First-principles data

- CsNb3O8(001) slab (space group P2_1/m), slab: large: the study of adsorption in HSE06+D4 (starting from r2SCAN's structures) adsorption energy of OH by HSE06+D4 2.41 eV
- MgNiO10SnTi3(011) slab (space group P2/m), slab: large: the study of adsorption in HSE06+D4 (starting from r2SCAN's structures) adsorption energy of OH by HSE06+D4 1.44 eV